First-principles data

r2SCAN+rVV10 run on amorphous Zn2SiO4, reaction Si-O + NH3 → Si-NH2 + H-O of one molecule with one Si-O bond, at one 1.65 Å bond picked for a low product, with the attacked Si bonded to 4 O, and the leaving O to 1 Si and 2 Zn at angles of 119° and 123° to the bond (remark: this method missed its lab check on reaction energies; a learned potential made the glass; other bonds change too; the search is unsure in glasses with a metal) finished: reaction free energy ΔG (T = 25 °C, p = 1 bar for each gas) = 0.18 eV, reaction free energy ΔG (T = 400 °C, p = 1 bar for each gas) = 0.84 eV, reaction free energy ΔG (T = 900 °C, p = 1 bar for each gas) = 1.68 eV
PBEsol on r2SCAN geometries run on TaSi2 (P6222), interstitial Re (remark: not checked against measurements) finished: E_sol(Re) vs. bulk Re = 4.39 eV